Q: What does hybrid DFT (HSE06) give for stannite-type CuZn<sub>2</sub>InSe<sub>4</sub>?
A: The a-axis lattice thermal conductivity at 300 K (BTE, HSE06) is 7.75 W/mK, the HSE06-BTE κ<sub>l</sub> ∥ b at 300 K is 7.75 W/mK, the κ<sub>L</sub>,c (300 K, BTE, HSE06) is 8.05 W/mK, the thermal-conductivity-weighted median phonon mean free path at 300 K from HSE06 BTE calculations is 116.3 nm, the isotopically pure mean κ<sub>L</sub> at 300 K (HSE06, BTE) is 7.95 W/mK and the four-phonon scattering rate normalized to the total rate for heat-carrying phonons at 300 K (BTE at the HSE06 level) is 14.2 %.